We ran PBEsol on AlAs [F4̄3m] (tensile axis [100], superimposed isotropic tension held at 2 GPa, remaining stresses relaxed, with the hydrostatically expanded crystal as the stress and strain reference) (remark: not checked against measurements) and found that its ideal tensile strength σ_ideal at the first Cauchy stress maximum is 20.8 GPa and its engineering tensile strain at peak stress is 32.5 %.

We ran RPBE on an ordered alloy with niobium at a site fraction x = 1/16 on the copper sublattice of Cu [Fm3̄m] (charge-neutral Cu₁₅Nb supercell (Im-3m) under uniaxial tensile stress along [110]) (remark: not checked against measurements; earlier instabilities weren't tested) and found that its ideal tensile strength σ_ideal at the first Cauchy stress maximum is 3.67 GPa, its engineering tensile strain at peak stress is 6.8 % and its change in ideal tensile strength relative to the pure host is -17.2 %.

We ran RPBE on an ordered alloy with zirconium at a site fraction x = 1/16 on the molybdenum sublattice of Mo [Im3̄m] (neutral Mo₁₅Zr supercell, space group Pm-3m, uniaxial tension along [100], transverse stresses relaxed) (remark: not checked against measurements; earlier instabilities weren't tested) and found that its ideal tensile strength σ_ideal at the first Cauchy stress maximum is 24.9 GPa, its engineering tensile strain at peak stress is 12.5 % and its change in ideal tensile strength relative to the pure host is -9.0 %.

We ran HSE06 on r2SCAN geometries on BeTe [F4̄3m] ([100] tensile deformation with full transverse and shear relaxation) (remark: the same calculation in r2SCAN missed its lab check; in r2SCAN an instability sets in before the peak) and found that its tensile σ_ideal (estimated at r2SCAN ε_peak) is 26.8 GPa.

We ran r²SCAN on the fcc Ir Σ9 (221)/[11̄0] symmetric tilt GB with Th substituted for Ir (thorium at an areal density of one atom per 0.45 nm² of interface, tensile loading normal to the interface at 0 K, no transverse strain allowed, 76-site bicrystal with a minimum width of 5.4 Å and interfaces 13 Å apart) (remark: not checked against measurements; a rearranged structure's, as it gave way in part first, so it may depend much on the loading steps; usually a few % past an instability) and found that its peak normal stress σ_max in an ab initio tensile test is 21.4 GPa.

When an ordered alloy with chromium at a site fraction x = 1/8 on the titanium sublattice of TiN [Fm3̄m] (neutral Ti7CrN8 cell of symmetry Fm-3m, in tension along [100], other stresses relaxed) is calculated with RPBE (remark: not checked against measurements; earlier instabilities weren't tested; the pure host has one before its peak), the ideal tensile strength σ_ideal at the first Cauchy stress maximum is 23.5 GPa, the engineering tensile strain at peak stress is 17.5 % and the change in ideal tensile strength relative to the pure host is -17.0 %.

When NiGe [Pnma] (isostructural with MnP, axes chosen so that b < a < c, pulled parallel to [001], only the axial stress nonzero) is calculated with PBEsol (remark: the same calculation in r2SCAN missed its lab check), the ideal tensile strength σ_ideal at the first Cauchy stress maximum is 8.07 GPa.

We ran r²SCAN on an ordered alloy with cadmium at a site fraction x = 1/16 on the tungsten sublattice of W [Im3̄m] (neutral W₁₅Cd supercell, space group Pm-3m, uniaxial tension along [100], transverse stresses relaxed) (remark: not checked against measurements; earlier instabilities weren't tested) and found that its ideal tensile strength σ_ideal at the first Cauchy stress maximum is 24.1 GPa, its engineering tensile strain at peak stress is 17.5 % and its change in ideal tensile strength relative to the pure host is -25.5 %.

When ScAl₃ [Pm3̄m] (ordered fcc (L1_2), tensile axis ∥ [221], σij = 0 except for the axial component) is calculated with RPBE (remark: the same calculation in r2SCAN missed its lab check), the ideal tensile strength σ_ideal at the first Cauchy stress maximum is 10.3 GPa.

We ran r²SCAN on an ordered alloy with Pb on 1 of 16 Ru sites in Ru [P63/mmc] (neutral Ru15Pb cell of symmetry P-6m2, in tension along [0001], other stresses relaxed) (remark: not checked against measurements; run without spin, though a magnetic state lies lower at the highest stress; earlier instabilities weren't tested; the pure host has one before its peak) and found that its ideal tensile strength σ_ideal at the first Cauchy stress maximum is 28.3 GPa, its engineering tensile strain at peak stress is 12.5 % and its change in ideal tensile strength relative to the pure host is -37.8 %.

When Pb substituting for Au at the Σ7 (321)[1̄11] symmetric tilt grain boundary in fcc Au (lead at an areal density of one atom per 0.32 nm² of interface, tensile loading normal to the interface at 0 K, no transverse strain allowed, 44-site bicrystal with a minimum width of 5.1 Å and interfaces 12 Å apart) is calculated with r²SCAN (remark: not checked against measurements; a rearranged structure's, as its atoms slid first; usually a few % past an instability), the peak normal stress σ_max in an ab initio tensile test is 7.0 GPa.